Simulation summary

amorphous In-Ga-Zn oxide (In:Ga:Zn = 3:1:2), 13 O atoms (those within 4 Å of the defect) at interstitial H (charge -1; as H on metal; nearest metals Ga at 1.7 Å, In at 1.9 Å, Zn at 2.2 Å, Ga at 3.0 Å and In at 3.4 Å) / r2SCAN (remark: not checked against measurements; a learned potential made the glass; the structure isn't a minimum in HSE06; usually not the lowest form at this charge; without the cell's charged background, about 0.2 eV higher per unit of positive charge) / mean initial-state ΔEB(O 1s) relative to the same atoms with no defect: -0.12 eV
wurtzite gallium mononitride, Sc(Ga)-V(N) complex, net spin 1 μB at charge 0 and 2 μB at charge -1 / HISS + one-dimensional multiphonon theory with HSE06 coupling (remark: the spin is unsure; such values missed their lab check badly, and real capture can be far faster) / direct multiphonon-emission cross section for conduction-band electron capture at 300 K, q = 0: 1.1e-16 cm²
amorphous In-Ga oxide (In:Ga = 3:1), In atom (bonded to 6 O at 2.12 to 2.28 Å), defect-free, quenched sample 3 / HSE06 on r2SCAN geometries (remark: such values missed their lab check, which had only other elements; a learned potential made the glass) / ¹¹⁵In NQCC (C_Q): 231 MHz
surface decomposition of SiH3F* to SiH2F* + H* on the Si termination of NiSi2(111) / RPBE//rev-vdW-DF2 (remark: not checked against measurements) / reaction energy with each species adsorbed separately: -0.59 eV
the gas-phase reaction GeCpMe3 → GeCpMe2 + Me / r2SCAN-D4//PBE0-D3(BJ) / reaction enthalpy for bond cleavage at 298 K: 304.5 kJ mol⁻¹
β-Si3N4(0001) surface terminated with 6.0 NH2 and 6.0 NH per nm², band of the rock of NH2 bonded to Si (2 modes per cell) at the reacting site before the step N-H* + SiMe3Cl → N-SiMe3* + HCl, 1.5 nm² cell / rev-vdW-DF2 (remark: such values missed their lab check in r2SCAN+rVV10) / harmonic band position averaged over modes with intensities as weights: 863 cm^-1
a-SiO2 with OH coverage of 4.1 nm⁻², Al atom (in C2H5Al; bonded to C, and to 2 O of the surface) of the adsorbed product of the step O-H* + O-AlEt2* → (O)2AlEt* + C2H6 (earlier: AlEt3 monomer binds at O-H and loses Et as C2H6), coverage 0.69 per nm² / PBEsol ΔSCF on r2SCAN+rVV10 geometries (remark: its lab check passed, but had no case like this; one small patch, and a learned potential made the glass; the surface is metastable, as it has a lower form; its calibration, in a metal, may not carry over; the product may have lower forms) / Al 2p3/2 core ionization energy (relative to the vacuum level of the surface with no adsorbate, calibrated using one experimental peak): 80.45 eV
Pca2_1 Hf0.5Zr0.5O2:Y with 6.25% Y on the cation sublattice and 1.56% compensating plus 1.56% uncompensated V_O on the O sublattice, stress-free, one quasi-random Hf15Zr15Y2O62 cell, uniform polarization reversal through the tetragonal structure / r2SCAN (remark: the same calculation in r2SCAN+rVV10 missed its lab check; real films switch at far lower fields) / intrinsic coercive field from the maximum slope of the switching path, forward: 9.6 MV/cm / intrinsic coercive field for backward switching, from the steepest slope of the energy path: 7.0 MV/cm